Relaxed structures from a DFT study of Ga on Si's site next to interstitial Ni in Si (Fd-3m)

They can include metastable forms and reference structures, such as a clean host or a free molecule. Learned potentials proposed many of the starting structures, and made any amorphous part.

A periodic cell (GaNiSi215, charge -1), relaxed in HSE06:
217
Lattice="16.3327 0 0 0 0 16.3327 0 -16.3327 0" pbc="T T T"
Si 6.123 -15.651 0.682
Si 11.576 -15.659 0.674
Si 0.681 -15.616 0.716
Si 3.404 -12.928 0.68
Si 8.849 -12.932 0.681
Si 14.286 -12.924 0.681
Si 0.68 -10.209 0.678
Si 6.125 -10.208 0.681
Si 11.568 -10.206 0.682
Si 3.404 -7.487 0.677
Si 8.845 -7.487 0.68
Si 14.294 -7.497 0.69
Si 0.687 -4.77 0.661
Si 6.126 -4.763 0.678
Si 11.533 -4.764 0.716
Si 3.414 -2.045 0.69
Si 8.841 -2.036 0.681
Si 14.292 -2.043 0.689
Si 4.762 -14.29 2.042
Si 10.213 -14.296 2.036
Si 2.041 -11.567 2.041
Si 7.487 -11.57 2.041
Si 12.928 -11.566 2.044
Si 15.65 -8.855 2.048
Si 4.764 -8.847 2.04
Si 10.207 -8.845 2.042
Si 2.041 -6.124 2.035
Si 7.484 -6.124 2.041
Si 12.929 -6.127 2.044
Si 4.772 -3.401 2.048
Si 15.66 -3.411 2.019
Si 2.044 -0.679 2.044
Si 7.483 -0.678 2.044
Si 12.934 -0.684 2.044
Si 15.641 -14.271 2.061
Si 10.188 -3.392 2.061
Si 3.404 -15.652 3.405
Si 8.849 -15.651 3.401
Si 14.286 -15.652 3.408
Si 0.681 -12.921 3.411
Si 6.125 -12.93 3.403
Si 11.568 -12.932 3.401
Si 3.403 -10.207 3.402
Si 8.847 -10.208 3.403
Si 14.29 -10.211 3.407
Si 0.681 -7.486 3.4
Si 6.124 -7.486 3.402
Si 11.569 -7.487 3.405
Si 3.403 -4.764 3.4
Si 8.838 -4.764 3.411
Si 14.297 -4.761 3.394
Si 0.678 -2.047 3.394
Si 6.128 -2.041 3.407
Si 11.569 -2.036 3.408
Si 2.041 -14.292 4.765
Si 7.487 -14.291 4.763
Si 12.928 -14.289 4.767
Si 4.763 -11.569 4.764
Si 10.208 -11.57 4.763
Si 15.652 -11.565 4.768
Si 2.042 -8.846 4.763
Si 7.486 -8.846 4.764
Si 12.93 -8.847 4.765
Si 4.763 -6.125 4.763
Si 10.209 -6.124 4.765
Si 15.653 -6.124 4.76
Si 2.041 -3.403 4.76
Si 7.482 -3.402 4.768
Si 12.933 -3.403 4.761
Si 4.764 -0.68 4.765
Si 10.206 -0.678 4.767
Si 15.653 -0.684 4.761
Si 0.68 -15.655 6.124
Si 6.125 -15.652 6.124
Si 11.568 -15.651 6.127
Si 3.403 -12.931 6.125
Si 8.847 -12.93 6.125
Si 14.291 -12.925 6.122
Si 0.682 -10.208 6.124
Si 6.125 -10.208 6.125
Si 11.569 -10.208 6.124
Si 3.403 -7.486 6.124
Si 8.848 -7.486 6.125
Si 14.292 -7.487 6.123
Si 0.682 -4.765 6.123
Si 6.125 -4.765 6.124
Si 11.572 -4.763 6.124
Si 3.404 -2.043 6.123
Si 8.842 -2.041 6.122
Si 14.293 -2.043 6.125
Si 4.764 -14.292 7.486
Si 10.207 -14.29 7.487
Si 15.65 -14.285 7.477
Si 2.042 -11.57 7.486
Si 7.486 -11.569 7.486
Si 12.93 -11.568 7.485
Si 15.654 -8.851 7.481
Si 4.764 -8.847 7.486
Si 10.209 -8.847 7.486
Si 2.043 -6.126 7.486
Si 7.487 -6.125 7.486
Si 12.935 -6.124 7.485
Si 4.768 -3.404 7.481
Si 10.202 -3.401 7.477
Si 15.655 -3.405 7.486
Si 2.041 -0.685 7.485
Si 7.485 -0.68 7.485
Si 12.93 -0.68 7.485
Si 3.404 -15.656 8.846
Si 8.845 -15.652 8.846
Si 14.294 -15.643 8.836
Si 0.682 -12.933 8.846
Si 6.124 -12.931 8.847
Si 11.569 -12.928 8.846
Si 3.403 -10.208 8.847
Si 8.848 -10.207 8.847
Si 14.292 -10.21 8.846
Si 0.677 -7.492 8.84
Si 6.125 -7.486 8.847
Si 11.573 -7.487 8.846
Si 3.409 -4.76 8.84
Si 8.85 -4.764 8.846
Si 14.296 -4.768 8.849
Si 0.685 -2.047 8.849
Si 6.127 -2.043 8.846
Si 11.56 -2.045 8.836
Si 2.041 -14.297 10.208
Si 7.484 -14.292 10.208
Si 12.929 -14.288 10.206
Si 4.763 -11.57 10.208
Si 10.209 -11.567 10.208
Si 15.653 -11.572 10.208
Si 2.043 -8.846 10.207
Si 7.487 -8.846 10.208
Si 12.935 -8.847 10.208
Si 4.763 -6.126 10.207
Si 10.214 -6.124 10.208
Si 15.67 -6.127 10.206
Si 2.044 -3.42 10.206
Si 7.489 -3.403 10.208
Si 12.926 -3.394 10.188
Si 4.764 -0.685 10.208
Si 10.205 -0.68 10.206
Si 15.644 -0.676 10.188
Si 14.273 -2.023 11.524
Si 0.687 -15.672 11.562
Si 6.126 -15.655 11.569
Si 11.533 -15.616 11.568
Si 3.403 -12.933 11.568
Si 8.838 -12.921 11.568
Si 14.297 -12.938 11.572
Si 0.682 -10.21 11.567
Si 6.125 -10.208 11.568
Si 11.572 -10.209 11.569
Si 3.409 -7.492 11.572
Si 8.85 -7.486 11.568
Si 14.296 -7.484 11.565
Si 0.686 -4.769 11.564
Si 6.127 -4.765 11.567
Si 11.589 -4.77 11.562
Si 3.401 -2.047 11.565
Si 8.855 -2.047 11.572
Si 12.909 -0.659 12.849
Si 4.772 -14.285 12.932
Si 10.188 -14.271 12.941
Si 15.66 -14.313 12.922
Si 2.041 -11.572 12.93
Si 7.482 -11.565 12.93
Si 12.933 -11.572 12.929
Si 4.768 -8.851 12.928
Si 10.202 -8.855 12.932
Si 15.655 -8.847 12.927
Si 2.044 -6.127 12.912
Si 7.489 -6.124 12.93
Si 12.926 -6.145 12.938
Si 4.764 -3.405 12.927
Si 10.23 -3.411 12.922
Ga 15.634 -3.385 12.948
Si 2.062 -0.676 12.938
Si 7.489 -0.684 12.929
Si 8.841 -15.652 14.296
Si 3.414 -15.643 14.288
Si 14.292 -15.644 14.29
Si 0.678 -12.938 14.286
Si 6.128 -12.925 14.292
Si 11.569 -12.924 14.296
Si 3.404 -10.21 14.29
Si 8.842 -10.211 14.292
Si 14.293 -10.208 14.29
Si 0.685 -7.484 14.286
Si 6.127 -7.487 14.29
Si 11.56 -7.497 14.288
Si 3.401 -4.768 14.286
Si 8.855 -4.761 14.285
Si 14.273 -4.809 14.31
Si 0.726 -2.023 14.31
Si 6.125 -2.043 14.29
Si 11.561 -2.043 14.29
Ni 13.842 -1.592 14.741
Si 12.934 -14.289 15.649
Si 15.653 -11.572 15.649
Si 2.041 -8.847 15.647
Si 4.764 -6.124 15.647
Si 7.489 -3.403 15.649
Si 10.206 -0.684 15.649
Si 2.044 -14.288 15.653
Si 7.483 -14.289 15.654
Si 4.764 -11.568 15.652
Si 10.206 -11.566 15.654
Si 7.485 -8.847 15.652
Si 12.93 -8.848 15.652
Si 10.205 -6.127 15.653
Si 15.644 -6.145 15.656
Si 12.909 -3.484 15.674
Si 2.062 -3.394 15.656
Si 4.765 -0.68 15.652
Si 15.733 -0.659 15.674

A periodic cell (GaNiSi215, net moment 1 μB), relaxed in HSE06:
217
Lattice="16.3327 0 0 0 0 16.3327 0 -16.3327 0" pbc="T T T"
Ga 6.139 -15.638 0.558
Si 3.392 -12.931 0.647
Si 8.846 -2.052 0.647
Si 0.665 -15.656 0.669
Si 11.568 -15.653 0.68
Si 8.872 -12.905 0.682
Si 14.292 -12.93 0.682
Si 0.679 -10.211 0.681
Si 6.125 -10.209 0.68
Si 11.581 -10.196 0.682
Si 3.4 -7.492 0.677
Si 8.847 -7.485 0.682
Si 14.292 -7.486 0.681
Si 0.671 -4.773 0.679
Si 6.121 -4.779 0.669
Si 11.566 -4.766 0.681
Si 3.394 -2.05 0.674
Si 14.286 -2.044 0.677
Si 10.213 -14.288 2.043
Si 15.652 -14.293 2.043
Si 2.046 -11.574 2.035
Si 7.489 -11.564 2.043
Si 12.932 -11.568 2.043
Si 4.764 -8.848 2.04
Si 10.209 -8.845 2.043
Si 15.65 -8.849 2.041
Si 2.035 -6.135 2.037
Si 7.484 -6.125 2.043
Si 12.928 -6.127 2.041
Si 4.756 -3.428 2.028
Si 10.203 -3.398 2.035
Si 15.643 -3.409 2.037
Si 2.016 -0.688 2.028
Si 12.929 -0.681 2.04
Si 4.704 -14.207 2.103
Si 7.571 -0.74 2.103
Ni 5.453 -16.324 2.722
Si 8.882 -15.657 3.428
Si 14.289 -15.652 3.403
Si 3.307 -15.614 3.407
Si 0.687 -12.934 3.403
Si 6.12 -12.896 3.428
Si 11.572 -12.929 3.405
Si 3.404 -10.21 3.401
Si 8.848 -10.205 3.405
Si 14.292 -10.209 3.404
Si 0.677 -7.491 3.402
Si 6.125 -7.488 3.403
Si 11.568 -7.485 3.403
Si 3.398 -4.778 3.398
Si 8.843 -4.758 3.403
Si 14.286 -4.767 3.402
Si 6.163 -2.137 3.407
Si 0.666 -2.046 3.398
Si 11.568 -2.041 3.401
Si 2.03 -3.415 4.747
Si 2.021 -14.272 4.822
Si 7.482 -14.295 4.76
Si 12.934 -14.289 4.767
Si 10.207 -11.57 4.764
Si 15.656 -11.569 4.763
Si 4.77 -11.541 4.786
Si 2.041 -8.849 4.762
Si 7.488 -8.843 4.767
Si 12.929 -8.848 4.763
Si 4.764 -6.129 4.765
Si 10.208 -6.121 4.763
Si 15.648 -6.129 4.761
Si 7.506 -3.423 4.822
Si 12.928 -3.403 4.762
Si 4.767 -0.678 4.813
Si 10.236 -0.675 4.786
Si 15.648 -0.681 4.765
Si 0.663 -15.656 6.145
Si 11.586 -15.648 6.142
Si 3.417 -12.915 6.144
Si 8.845 -12.932 6.123
Si 14.295 -12.928 6.125
Si 0.682 -10.208 6.125
Si 6.13 -10.191 6.142
Si 11.569 -10.209 6.124
Si 3.402 -7.489 6.124
Si 8.849 -7.482 6.125
Si 14.29 -7.488 6.125
Si 0.676 -4.769 6.122
Si 6.121 -4.781 6.145
Si 11.569 -4.762 6.125
Si 3.384 -2.061 6.116
Si 8.862 -2.028 6.144
Si 14.288 -2.042 6.124
Si 6.135 -15.642 6.152
Si 4.766 -14.284 7.504
Si 10.21 -14.288 7.488
Si 15.644 -14.289 7.498
Si 2.04 -11.563 7.495
Si 7.489 -11.568 7.488
Si 12.932 -11.567 7.484
Si 4.763 -8.841 7.495
Si 10.21 -8.845 7.484
Si 15.652 -8.848 7.485
Si 2.039 -6.128 7.482
Si 7.489 -6.133 7.498
Si 12.93 -6.125 7.485
Si 4.762 -3.403 7.487
Si 10.214 -3.404 7.495
Si 15.65 -3.405 7.482
Si 2.041 -0.682 7.487
Si 7.493 -0.678 7.504
Si 12.936 -0.682 7.495
Si 11.571 -12.927 8.846
Si 8.85 -10.206 8.846
Si 14.292 -10.208 8.847
Si 0.68 -7.487 8.846
Si 11.57 -7.485 8.847
Si 3.397 -4.766 8.844
Si 14.29 -4.765 8.846
Si 0.679 -2.047 8.844
Si 3.402 -15.655 8.851
Si 14.289 -15.652 8.852
Si 8.854 -15.646 8.856
Si 0.681 -12.93 8.851
Si 6.131 -12.924 8.856
Si 3.403 -10.205 8.854
Si 6.125 -7.488 8.852
Si 8.848 -4.763 8.851
Si 6.123 -2.042 8.851
Si 11.572 -2.041 8.854
Si 2.041 -14.293 10.21
Si 7.489 -14.288 10.215
Si 12.931 -14.289 10.206
Si 4.764 -11.567 10.213
Si 10.212 -11.565 10.206
Si 15.652 -11.568 10.209
Si 2.04 -8.846 10.211
Si 7.488 -8.846 10.206
Si 12.93 -8.847 10.208
Si 4.761 -6.129 10.202
Si 10.209 -6.125 10.209
Si 15.651 -6.126 10.207
Si 2.036 -3.408 10.205
Si 7.485 -3.404 10.21
Si 12.932 -3.405 10.211
Si 4.762 -0.682 10.211
Si 10.21 -0.681 10.213
Si 15.649 -0.683 10.202
Si 0.669 -15.655 11.558
Si 6.125 -15.652 11.57
Si 11.576 -15.65 11.563
Si 3.407 -12.934 11.572
Si 8.853 -12.924 11.568
Si 14.29 -12.929 11.569
Si 0.681 -10.209 11.57
Si 6.127 -10.201 11.563
Si 11.571 -10.207 11.571
Si 3.401 -7.484 11.569
Si 8.849 -7.487 11.569
Si 14.291 -7.487 11.569
Si 0.677 -4.767 11.57
Si 6.122 -4.775 11.558
Si 11.568 -4.764 11.57
Si 3.396 -2.048 11.563
Si 8.843 -2.038 11.572
Si 14.293 -2.044 11.569
Si 4.767 -14.295 12.935
Si 10.222 -14.288 12.918
Si 15.649 -14.293 12.926
Si 2.042 -11.573 12.929
Si 7.489 -11.556 12.918
Si 12.932 -11.568 12.931
Si 4.763 -8.847 12.925
Si 10.209 -8.845 12.931
Si 15.652 -8.849 12.93
Si 2.038 -6.127 12.931
Si 7.484 -6.128 12.926
Si 12.929 -6.125 12.93
Si 4.759 -3.421 12.91
Si 10.205 -3.402 12.929
Si 15.65 -3.406 12.931
Si 2.023 -0.686 12.91
Si 7.482 -0.678 12.935
Si 12.93 -0.682 12.925
Si 3.386 -15.673 14.264
Si 14.286 -15.653 14.287
Si 8.858 -15.636 14.274
Si 0.679 -12.934 14.288
Si 6.141 -12.919 14.274
Si 11.572 -12.927 14.292
Si 3.404 -10.21 14.287
Si 8.85 -10.206 14.292
Si 14.293 -10.208 14.292
Si 0.679 -7.489 14.292
Si 6.125 -7.491 14.287
Si 11.569 -7.485 14.292
Si 3.398 -4.765 14.29
Si 8.843 -4.765 14.288
Si 14.288 -4.766 14.292
Si 6.104 -2.059 14.264
Si 0.679 -2.046 14.29
Si 11.568 -2.041 14.287
Si 2.037 -14.311 15.636
Si 7.544 -14.233 15.623
Si 4.773 -11.57 15.64
Si 4.759 -6.134 15.643
Si 7.466 -3.407 15.636
Si 4.723 -0.722 15.603
Si 10.207 -0.671 15.64
Si 15.643 -0.686 15.643
Si 12.93 -14.291 15.652
Si 10.226 -11.551 15.656
Si 15.653 -11.572 15.652
Si 2.04 -8.853 15.65
Si 7.486 -8.847 15.652
Si 12.936 -8.841 15.652
Si 10.205 -6.124 15.652
Si 15.647 -6.13 15.651
Si 2.031 -3.414 15.658
Si 12.924 -3.404 15.65

A periodic cell (GaNiSi215, charge -1), relaxed in HSE06:
217
Lattice="16.3327 0 0 0 0 16.3327 0 -16.3327 0" pbc="T T T"
Ga 6.164 -15.614 0.583
Si 0.672 -15.656 0.673
Si 11.563 -15.653 0.681
Si 3.396 -12.944 0.684
Si 8.872 -12.905 0.679
Si 14.292 -12.931 0.683
Si 0.678 -10.205 0.683
Si 6.124 -10.215 0.681
Si 11.583 -10.195 0.681
Si 3.402 -7.491 0.678
Si 8.847 -7.486 0.683
Si 14.295 -7.483 0.681
Si 0.676 -4.769 0.679
Si 6.122 -4.774 0.673
Si 11.572 -4.768 0.683
Si 3.406 -2.039 0.682
Si 8.834 -2.049 0.684
Si 14.287 -2.043 0.679
Si 10.208 -14.289 2.046
Si 15.655 -14.291 2.044
Si 2.041 -11.57 2.032
Si 7.489 -11.57 2.046
Si 12.933 -11.567 2.043
Si 4.765 -8.85 2.041
Si 10.211 -8.845 2.043
Si 15.65 -8.846 2.041
Si 2.038 -6.132 2.039
Si 7.486 -6.122 2.043
Si 12.931 -6.128 2.041
Si 4.767 -3.42 2.04
Si 10.208 -3.405 2.032
Si 15.646 -3.407 2.039
Si 2.026 -0.678 2.04
Si 12.928 -0.68 2.041
Si 4.746 -14.253 2.066
Si 7.525 -0.699 2.066
Ni 5.291 -0.154 2.641
Si 8.862 -15.664 3.41
Si 14.291 -15.652 3.402
Si 3.336 -15.62 3.421
Si 0.684 -12.927 3.405
Si 6.113 -12.915 3.41
Si 11.571 -12.93 3.402
Si 3.403 -10.212 3.401
Si 8.848 -10.207 3.402
Si 14.292 -10.207 3.404
Si 0.679 -7.49 3.403
Si 6.126 -7.487 3.402
Si 11.571 -7.486 3.404
Si 3.401 -4.773 3.397
Si 8.851 -4.761 3.405
Si 14.288 -4.766 3.403
Si 6.158 -2.109 3.421
Si 0.672 -2.045 3.397
Si 11.565 -2.042 3.401
Si 2.031 -14.274 4.797
Si 7.478 -14.3 4.753
Si 12.933 -14.289 4.766
Si 4.774 -11.553 4.775
Si 10.206 -11.572 4.764
Si 15.653 -11.567 4.763
Si 2.044 -8.849 4.761
Si 7.489 -8.844 4.766
Si 12.93 -8.848 4.764
Si 4.766 -6.125 4.764
Si 10.211 -6.125 4.763
Si 15.651 -6.127 4.762
Si 2.036 -3.409 4.752
Si 7.504 -3.414 4.797
Si 12.929 -3.401 4.761
Si 4.768 -0.677 4.8
Si 10.225 -0.671 4.775
Si 15.653 -0.679 4.764
Si 0.675 -15.651 6.136
Si 11.581 -15.651 6.135
Si 6.129 -15.649 6.143
Si 3.415 -12.919 6.136
Si 8.84 -12.938 6.118
Si 14.294 -12.928 6.126
Si 0.683 -10.208 6.125
Si 6.127 -10.197 6.135
Si 11.568 -10.21 6.124
Si 3.405 -7.487 6.124
Si 8.849 -7.483 6.126
Si 14.291 -7.487 6.125
Si 0.68 -4.765 6.122
Si 6.127 -4.77 6.136
Si 11.57 -4.762 6.125
Si 3.396 -2.049 6.108
Si 8.858 -2.03 6.136
Si 14.291 -2.041 6.124
Si 4.771 -14.286 7.498
Si 10.208 -14.289 7.485
Si 15.649 -14.291 7.492
Si 2.044 -11.565 7.49
Si 7.489 -11.57 7.485
Si 12.932 -11.568 7.485
Si 4.765 -8.842 7.491
Si 10.21 -8.846 7.485
Si 15.654 -8.847 7.486
Si 2.043 -6.125 7.484
Si 7.487 -6.129 7.492
Si 12.931 -6.124 7.486
Si 4.759 -3.401 7.482
Si 10.212 -3.401 7.49
Si 15.653 -3.403 7.484
Si 2.045 -0.686 7.482
Si 7.492 -0.674 7.498
Si 12.935 -0.68 7.491
Si 3.404 -15.654 8.846
Si 14.292 -15.652 8.848
Si 0.684 -12.93 8.849
Si 11.57 -12.929 8.845
Si 8.849 -10.208 8.845
Si 14.293 -10.208 8.847
Si 0.682 -7.485 8.847
Si 6.126 -7.486 8.848
Si 11.57 -7.485 8.847
Si 3.403 -4.764 8.845
Si 8.848 -4.761 8.849
Si 14.292 -4.763 8.847
Si 0.681 -2.042 8.845
Si 6.123 -2.041 8.846
Si 8.854 -15.649 8.855
Si 6.129 -12.924 8.855
Si 3.404 -10.205 8.852
Si 11.572 -2.041 8.852
Si 2.044 -14.293 10.209
Si 7.489 -14.289 10.214
Si 12.935 -14.29 10.203
Si 4.765 -11.567 10.213
Si 10.21 -11.567 10.207
Si 15.655 -11.569 10.209
Si 2.043 -8.845 10.211
Si 7.488 -8.843 10.203
Si 12.931 -8.846 10.208
Si 4.763 -6.129 10.203
Si 10.209 -6.123 10.209
Si 15.653 -6.125 10.208
Si 2.04 -3.405 10.205
Si 7.485 -3.401 10.209
Si 12.933 -3.403 10.211
Si 4.764 -0.681 10.21
Si 10.211 -0.68 10.213
Si 15.648 -0.682 10.203
Si 0.672 -15.654 11.56
Si 6.126 -15.652 11.573
Si 11.58 -15.65 11.562
Si 3.409 -12.935 11.574
Si 8.852 -12.926 11.571
Si 14.293 -12.929 11.568
Si 0.684 -10.209 11.571
Si 6.128 -10.198 11.562
Si 11.571 -10.207 11.57
Si 3.403 -7.485 11.572
Si 8.849 -7.485 11.568
Si 14.292 -7.486 11.57
Si 0.681 -4.764 11.57
Si 6.124 -4.773 11.559
Si 11.568 -4.761 11.571
Si 3.4 -2.045 11.566
Si 8.843 -2.037 11.574
Si 14.293 -2.042 11.572
Si 4.768 -14.295 12.941
Si 10.223 -14.292 12.918
Si 15.652 -14.292 12.929
Si 2.044 -11.573 12.932
Si 7.486 -11.554 12.918
Si 12.933 -11.568 12.931
Si 4.764 -8.849 12.93
Si 10.21 -8.845 12.931
Si 15.654 -8.848 12.93
Si 2.042 -6.124 12.932
Si 7.486 -6.126 12.929
Si 12.93 -6.123 12.93
Si 4.765 -3.417 12.914
Si 10.205 -3.401 12.932
Si 15.654 -3.403 12.932
Si 2.028 -0.68 12.914
Si 7.483 -0.677 12.941
Si 12.929 -0.682 12.93
Si 3.392 -15.674 14.276
Si 14.288 -15.652 14.289
Si 8.862 -15.635 14.279
Si 0.683 -12.935 14.293
Si 6.143 -12.916 14.279
Si 11.572 -12.928 14.292
Si 3.408 -10.214 14.294
Si 8.85 -10.206 14.292
Si 14.294 -10.208 14.292
Si 0.682 -7.487 14.291
Si 6.125 -7.49 14.289
Si 11.57 -7.484 14.292
Si 3.402 -4.762 14.292
Si 8.842 -4.762 14.293
Si 14.291 -4.763 14.291
Si 6.104 -2.054 14.276
Si 0.684 -2.044 14.292
Si 11.564 -2.037 14.294
Si 2.044 -14.304 15.646
Si 7.545 -14.233 15.619
Si 4.762 -6.132 15.646
Si 7.474 -3.401 15.646
Si 4.743 -0.702 15.62
Si 15.646 -0.683 15.646
Si 12.929 -14.293 15.654
Si 4.764 -11.583 15.654
Si 10.227 -11.551 15.656
Si 15.654 -11.571 15.653
Si 2.042 -8.851 15.65
Si 7.485 -8.849 15.654
Si 12.938 -8.84 15.652
Si 10.207 -6.124 15.653
Si 15.652 -6.126 15.651
Si 2.04 -3.405 15.664
Si 12.927 -3.403 15.65
Si 10.195 -0.681 15.654
